[PET-OMAD-S (machine-learned potential)] SrAs₂Se₃S (P1): highest phonon frequency at q = 0 for the cell used in the calculation = 360.1 cm⁻¹, mixing energy relative to SrAs₂S₄ and SrAs₂Se₄ in the P1 structure = -11.07 meV atom⁻¹